## isolated neutral Sn–Sn diatomic system, lowest potential curve found, separated-atom asymptote set to zero
scalar-relativistic LDA results
remark: not checked against measurements
interaction energy (0.8 Å apart): 700.6 eV
interaction energy (0.9 Å apart): 446.2 eV
interaction energy (1 Å apart): 282.5 eV
interaction energy (1.1 Å apart): 178.2 eV
interaction energy (1.2 Å apart): 112.7 eV
interaction energy (1.3 Å apart): 71.65 eV

## an isolated pair of neutral Cu and Y atoms, lowest electronic state found, relative to the separate atoms
scalar-relativistic ωB97M-V results
remark: not checked against measurements
interaction energy (2 Å apart): 0.314 eV
interaction energy (2.2 Å apart): -0.985 eV

## Ne + Ir system (two neutral atoms in free space), lowest potential curve found, separated-atom asymptote set to zero
scalar-relativistic MP2 results
remark: not checked against measurements; lacks spin-orbit coupling, which matters here
interaction energy (1.1 Å apart): 52.07 eV
interaction energy (1.2 Å apart): 32.41 eV
interaction energy (1.3 Å apart): 20.18 eV
interaction energy (1.4 Å apart): 12.71 eV
interaction energy (1.5 Å apart): 8.124 eV
interaction energy (1.6 Å apart): 5.289 eV

## Hf + Os system (two neutral atoms in free space), lowest potential curve found, separated-atom asymptote set to zero
scalar-relativistic ωB97M-V results
remark: not checked against measurements
interaction energy (0.45 Å apart): 7241.4 eV
interaction energy (0.5 Å apart): 5087.4 eV
interaction energy (0.6 Å apart): 2572.8 eV
interaction energy (0.7 Å apart): 1384.1 eV
interaction energy (0.8 Å apart): 779.4 eV
interaction energy (0.9 Å apart): 449.5 eV

## an isolated pair of neutral Ne and Fe atoms, lowest electronic state found, relative to the separate atoms
scalar-relativistic ωB97M-V results
remark: not checked against measurements
interaction energy (0.45 Å apart): 720.6 eV
interaction energy (0.5 Å apart): 515.3 eV
interaction energy (0.6 Å apart): 283.4 eV
interaction energy (0.7 Å apart): 170.3 eV
interaction energy (0.8 Å apart): 108.3 eV
interaction energy (0.9 Å apart): 69.67 eV

## Zr + Sb system (two neutral atoms in free space), lowest potential curve found, separated-atom asymptote set to zero
scalar-relativistic PBE0 results
remark: not checked against measurements
interaction energy (0.35 Å apart): 8117.4 eV
interaction energy (0.4 Å apart): 5571.6 eV
interaction energy (0.45 Å apart): 3972.9 eV
interaction energy (0.5 Å apart): 2940.0 eV
interaction energy (0.6 Å apart): 1702.3 eV
interaction energy (0.7 Å apart): 1006.0 eV

## isolated neutral In–In diatomic system, lowest potential curve found, separated-atom asymptote set to zero
scalar-relativistic MP2 results
remark: not checked against measurements
interaction energy (1.5 Å apart): 31.08 eV
interaction energy (1.6 Å apart): 20.03 eV
interaction energy (1.8 Å apart): 7.999 eV
interaction energy (2 Å apart): 2.646 eV
interaction energy (2.2 Å apart): 0.245 eV
interaction energy (2.4 Å apart): -0.773 eV

## an isolated pair of neutral Br and Pd atoms, lowest electronic state found, relative to the separate atoms
scalar-relativistic MP2 results
remark: not checked against measurements
interaction energy (0.45 Å apart): 3316.8 eV
interaction energy (0.6 Å apart): 1296.5 eV
interaction energy (0.7 Å apart): 772.3 eV
interaction energy (0.8 Å apart): 476.4 eV
interaction energy (0.9 Å apart): 293.5 eV
interaction energy (1 Å apart): 179.3 eV

## an isolated pair of neutral Li and Ca atoms, lowest electronic state found, relative to the separate atoms
scalar-relativistic MP2 results
remark: not checked against measurements
interaction energy (2.2 Å apart): 1.700 eV
interaction energy (2.4 Å apart): 1.007 eV
interaction energy (2.6 Å apart): 0.518 eV
interaction energy (2.8 Å apart): 0.215 eV
interaction energy (3 Å apart): 0.049 eV

## Ba + Re system (two neutral atoms in free space), lowest potential curve found, separated-atom asymptote set to zero
scalar-relativistic ωB97M-V results
remark: not checked against measurements
interaction energy (0.9 Å apart): 511.4 eV
interaction energy (1 Å apart): 322.9 eV
interaction energy (1.1 Å apart): 205.6 eV

## Ar + Au system (two neutral atoms in free space), lowest potential curve found, separated-atom asymptote set to zero
scalar-relativistic r2SCAN results
remark: not checked against measurements
interaction energy (1.3 Å apart): 41.73 eV
interaction energy (1.4 Å apart): 27.36 eV
interaction energy (1.5 Å apart): 17.86 eV
interaction energy (1.6 Å apart): 11.60 eV
interaction energy (1.8 Å apart): 4.843 eV
interaction energy (2 Å apart): 2.019 eV

## isolated neutral F–F diatomic system, lowest potential curve found, separated-atom asymptote set to zero
scalar-relativistic CCSD(T) results
remark: not checked against measurements
interaction energy (0.3 Å apart): 862.2 eV
interaction energy (0.35 Å apart): 597.4 eV
interaction energy (0.4 Å apart): 418.8 eV
interaction energy (0.5 Å apart): 211.8 eV
interaction energy (0.6 Å apart): 109.9 eV
interaction energy (0.7 Å apart): 56.76 eV

## an isolated pair of neutral N and Ru atoms, lowest electronic state found, relative to the separate atoms
scalar-relativistic MP2 results
remark: not checked against measurements
interaction energy (0.15 Å apart): 10108.7 eV
interaction energy (0.2 Å apart): 5952.7 eV
interaction energy (0.25 Å apart): 3745.1 eV
interaction energy (0.3 Å apart): 2446.5 eV
interaction energy (0.35 Å apart): 1659.3 eV
interaction energy (0.4 Å apart): 1167.2 eV

## Cu + Nb system (two neutral atoms in free space), lowest potential curve found, separated-atom asymptote set to zero
scalar-relativistic MP2 results
remark: not checked against measurements
interaction energy (2 Å apart): -0.399 eV
interaction energy (2.2 Å apart): -1.305 eV

## an isolated pair of neutral V and Ba atoms, lowest electronic state found, relative to the separate atoms
scalar-relativistic PBE0 results
remark: not checked against measurements
interaction energy (2.2 Å apart): 0.222 eV
interaction energy (2.4 Å apart): -0.429 eV

## As + Rb system (two neutral atoms in free space), lowest potential curve found, separated-atom asymptote set to zero
scalar-relativistic r2SCAN results
remark: not checked against measurements
interaction energy (1.3 Å apart): 47.08 eV
interaction energy (1.4 Å apart): 31.73 eV
interaction energy (1.5 Å apart): 21.42 eV
interaction energy (1.6 Å apart): 14.50 eV
interaction energy (1.8 Å apart): 6.717 eV
interaction energy (2 Å apart): 3.156 eV